Simulation summary

Crystal	Symmetry	System	Theory	Remark	Result
AuAlSeS	Cm	-	r²SCAN	-	E<sub>f</sub> -0.7 eV/atom
CaFe2Al3	Cmcm	neutral N interstitial, 24-atom cell	HSE06	-	DOS near E<sub>F</sub> (about ±0.4 eV) 0.310 states/eV per atom; degree of spin polarisation around E<sub>F</sub> -7.93 %; total magnetization of the cell 17.68 Bohr magnetons; maximum site-projected spin moment 2.558 Bohr magnetons
Hf5Sn4	P63/mcm	neutral Hf vacancy (7-fold site), 36-atom cell	PBEsol	-	DOS near E<sub>F</sub> (about ±0.4 eV) 0.609 states/eV per atom
tetragonal Ir<sub>5</sub>Cr	P4/mmm	Ni substituting for Ir (site 2 of 3), site fraction 1/45	r2SCAN+rVV10	-	ΔE<sub>sub</sub> 0.0 eV
AlPt<sub>2</sub>Co<sub>3</sub>	-	thin (110)-oriented layer, t<sub>film</sub> ≈ 8 Å, surface ∥ parent {110}_tet	BLYP	-	calculated bandgap energy 0.0 eV
ScTi4Ir5	P4/mmm	(110) surface, 8.3 Å film	r²SCAN	-	γ<sub>surf</sub> 2.2 J m-2
monoclinic Cu<sub>8</sub>Ru	C2/m	-	PBEsol+DMFT	-	largest local d moment surviving at long times in the paramagnet 0.410 Bohr magnetons; largest instantaneous d-electron local moment 1.482 Bohr magnetons; mass enhancement factor 1.211
trigonal Zr<sub>6</sub>CN<sub>2</sub>	P-31m	(10-10) facet, 14.7 Å thick layer	HSE06	-	calculated bandgap energy 0.0 eV
hexagonal ZnTi<sub>6</sub>Te<sub>2</sub>	P-62m	(10-10) facet, 18.3 Å thick layer	HSE06	-	work function Φ 3.6 eV
NaCaVO4	Cmcm	Nb substituting for V, 1 in 4	vdW-DF3-opt1	-	ΔE<sub>sub</sub> -0.1 eV
cubic NiKCs<sub>2</sub>F<sub>6</sub>	Fm-3m	(110) facet, 6.3 Å thick layer	PBEsol	-	maximum site-projected spin moment 0.768 Bohr magnetons
orthorhombic NbZrSb	Fmmm	-	PET-OMat-S (machine-learned potential)	-	mean atomic volume 21 Å³ per atom
tetragonal Mo<sub>5</sub>WNb<sub>4</sub>	P4/mmm	(110) facet, 9.0 Å thick layer	r2SCAN+SOC	doubtful: it includes the strain energy of another functional's geometry	γ<sub>surf</sub> 2.8 J m-2
Nb3Ru4Cu	I4/mmm	-	PBEsol	-	incompressibility 252 GPa
CoPt3	Pmmm	-	optB88-vdW	doubtful: it includes the strain energy of another functional's geometry	E<sub>f</sub> 0.0 eV/atom
LaRhPdSbAs	P4/nmm	(100) surface, 17.9 Å film	HSE06	-	work function Φ 4.2 eV
tetragonal PtMg<sub>2</sub>SrGe	I4mm	Ag substituting for Mg, site fraction 1/10	r2SCAN+rVV10	-	DOS near E<sub>F</sub> (about ±0.4 eV) 0.433 states/eV per atom
Sr2Pd4SnSb3	P-4m2	-	rMS-RPBEl	-	DOS near E<sub>F</sub> (about ±0.4 eV) 0.473 states/eV per atom
rhombohedral MoVF<sub>6</sub>	R-3	neutral Mo-on-vanadium antisite, 32-atom supercell	r²SCAN	-	maximum site-projected spin moment 1.997 Bohr magnetons
Sc5In3N8	Pmmm	neutral Sc vacancy (site 2 of 2), 32-atom cell	AM05	-	calculated largest energy gap near the Fermi level 0.894 eV; calculated energy separation between the highest filled and lowest empty states 0.000 eV
MoRu3Si2	P4/mmm	-	r²SCAN	-	mean atomic volume 13 Å³ per atom
lapieite (NiCuSbS<sub>3</sub>)	-	(010) facet, 11.1 Å thick layer	LDA	-	ionization energy 5.2 eV
tetragonal RhIrTi<sub>4</sub>	P4/mmm	(110) facet, 8.6 Å thick layer	r2SCAN+SOC	doubtful: it includes the strain energy of another functional's geometry	γ<sub>surf</sub> 2.3 J m-2
tetragonal ZnRh<sub>2</sub>Mo	P4/mmm	neutral Zn-on-Mo antisite, 32-atom supercell	PBEsol	-	DOS near E<sub>F</sub> (about ±0.4 eV) 0.577 states/eV per atom
Ta5Pt	Cmmm	(010) surface, 13.5 Å film	r²SCAN	-	DOS near E<sub>F</sub> (about ±0.2 eV) 0.973 states/eV per atom
orthorhombic BiFeO<sub>4</sub>	Cmmm	neutral O vacancy (4-fold site), 24-site supercell, all Δμ = 0 relative to the elemental phases	LDA	doubtful: it includes the strain energy of another functional's geometry	energy of formation 0.7 eV
monoclinic Ge<sub>7</sub>Si<sub>5</sub>	Pm	neutral Si self-interstitial, Ge-rich case, periodic cell with 24 atoms	r2SCAN+rVV10	doubtful: it includes the strain energy of another functional's geometry	energy of formation 4.1 eV
dhcp FeH	P63/mmc	(11-20) surface, 3.9 Å film	HISS	doubtful: it includes the strain energy of another functional's geometry	γ<sub>surf</sub> 1.3 J m-2
tetragonal Al<sub>5</sub>Pt	I4/mcm	-	LDA	-	DOS near E<sub>F</sub> (about ±0.4 eV) 0.235 states/eV per atom
orthorhombic Ti<sub>2</sub>HfC	Cmmm	neutral Hf vacancy, 36-site supercell, all Δμ = 0 relative to the elemental phases	r²SCAN	-	energy of formation 5.1 eV
monoclinic Hg<sub>5</sub>Zn<sub>3</sub>Se<sub>4</sub>Te<sub>4</sub>	Cm	-	HSE06	doubtful: it includes the strain energy of another functional's geometry	ΔE<sub>mix</sub> vs. P3m1 Zn<sub>2</sub>SeTe and P3m1 Hg<sub>2</sub>SeTe 15.75 meV per atom
monoclinic SbAsSe<sub>4</sub>	Cm	-	PET-MAD-S 1.6+D3(BJ) (machine-learned potential)	-	mean atomic volume 27 Å³ per atom